Computed values

When orthorhombic Sn2S3(101) with a stannite Cu2CdSnTe4(101) overlayer is calculated with r2SCAN+rVV10, the work of separation is 0.268 J/m², the shortest distance across is 2.68 Å and the interface dipole is 0.440 eV. We ran r2SCAN on cubic SrTiO3 [Pm-3m] and found that its density is 5.11 g/cm³, its energy above competing phases is -46 meV/atom and its cohesive energy is 6.45 eV/atom. As measured, SrTiO3 (Pm-3m) has a density of 5.13 g/cm³ (synthetic). When Cu(111) on MgO(001) (rock salt structure) is calculated with r2SCAN+rVV10 (remark: this method failed a lab check: a work of adhesion's change between two substrates), the work of separation is 0.830 J/m², the work of adhesion (at most twice the metal's surface energy) is 0.830 J/m² and the contact angle is 124 degrees. Experimentally, Cu on MgO has a work of adhesion of 1.92 J/m² ((100) face, solid metal particles, ultrahigh vacuum, adsorption calorimetry). When a PtTeS/GeSe van der Waals heterostructure is calculated with HSE06 with r2SCAN's spin-orbit shift (remark: unreliable, as it has next to no gap), the computed lower sheet's gap is 1.82 eV and the computed upper sheet's gap is 1.23 eV. When a rhombohedral SrCN2(01-12)/rhombohedral MoS2(0001) stack is calculated with r2SCAN+rVV10 with HSE06 band edges, the valence offset (film less substrate) is 0.338 eV and the conduction offset (film less substrate) is 3.34 eV. When cubic FeSi(100) with a cubic CaS(100) overlayer is calculated with r2SCAN+rVV10, the work of separation is 0.995 J/m², the shortest distance across is 2.45 Å and the interface dipole is -1.23 eV. When cubic Mg2Sn(110) with a tetragonal FeNi(100) overlayer, fit 2 is calculated with r2SCAN+rVV10 (remark: this method failed a lab check: work of separation), the work of separation is 2.53 J/m². When Fd-3m HfMo2(110) on F-43m ScPtSb(110) is calculated with r2SCAN+rVV10 with HSE06 band edges (remark: this method failed a lab check: a barrier's change between two metals on one substrate), the electron barrier is 0.898 eV and the hole barrier is -0.121 eV. When P63/mmc BaAgSb(10-10) on Pm-3m Ca3PN(100) is calculated with r2SCAN+rVV10, the work of separation is 1.29 J/m², the shortest distance across is 2.34 Å and the interface dipole is 0.922 eV. When VSi2 on Cd2SeTe(001) is calculated with r2SCAN, the interface energy is 1.46 J/m². We ran r2SCAN+rVV10 with HSE06 band edges on a cubic SrTiO3(110)/hexagonal PbI2(0001) [4H polytype] stack, fit 2 and found that its valence offset (film less substrate) is -0.335 eV and its conduction offset (film less substrate) is 0.802 eV. We ran G0W0 from r2SCAN, with the vacuum from r2SCAN on the (010) surface of γ-Y2Si2O7 and found that its ionisation energy by G0W0 is 8.91 eV and its electron affinity by G0W0 is 1.15 eV. When the junction between GaN and In0.1875Al0.0625Ga0.75N (substrate: GaN(10−10)) is calculated with HSE06 with spin–orbit coupling, the electron barrier from the first layer into the second is -0.389 eV, the computed first layer's gap is 3.22 eV and the computed second layer's gap is 2.71 eV. When a rhombohedral Al4C3(0001)/hexagonal GaN(0001)B stack, fit 3 is calculated with r2SCAN+rVV10 with HSE06 band edges, the valence offset (film less substrate) is 1.34 eV and the conduction offset (film less substrate) is 0.285 eV. We ran r2SCAN+rVV10 on Ca(111) on KCl(001) (rock salt structure) (remark: this method failed a lab check: a work of adhesion's change between two substrates) and found that its work of separation is 0.250 J/m², its work of adhesion (at most twice the metal's surface energy) is 0.250 J/m² and its contact angle is 124 degrees. We ran r2SCAN+rVV10 with HSE06 band edges on a WC-type MoP(10-10)/hexagonal GaN(10-10) stack (remark: this method failed a lab check: a barrier's change between two metals on one substrate) and found that its electron barrier is 0.277 eV and its hole barrier is 2.92 eV. We ran r2SCAN+rVV10 on tetragonal Li2CN2(213) with a trigonal La2O3(0001) overlayer and found that its work of separation is 0.803 J/m², its shortest distance across is 1.91 Å and its interface dipole is -0.637 eV. We ran r2SCAN+rVV10 on the W(110)/rock salt-structured CaO(110) interface and found that its spacing is 2.28 Å. When a δ-NbN(100)/tetragonal PrOI(001) stack is calculated with r2SCAN+rVV10 with HSE06 band edges (remark: this method failed a lab check: a barrier's change between two metals on one substrate; 4f levels left out), the electron barrier is 0.686 eV and the hole barrier is 3.63 eV. When BaGe2 [Pnma, #62] is calculated with r2SCAN+rVV10, the net magnetic moment is 0.00 μB per atom. When a fcc Ag(100)/orthorhombic AgCuS(110) stack, fit 3 is calculated with r2SCAN+rVV10 with HSE06 band edges (remark: this method failed a lab check: a barrier's change between two metals on one substrate), the electron barrier is 0.632 eV and the hole barrier is 0.496 eV. When Cr on AlGaAs2(110) is calculated with r2SCAN, the interface energy is 1.67 J/m². We ran r2SCAN+rVV10 with HSE06 band edges on I-42d CuInS2(101) on F-43m InAs(110) and found that its valence offset (film less substrate) is -0.226 eV and its conduction offset (film less substrate) is 0.672 eV. When α-BaCu2S2(100) with a fcc Cu(100) overlayer is calculated with r2SCAN+rVV10 (remark: this method failed a lab check: work of separation), the work of separation is 2.02 J/m².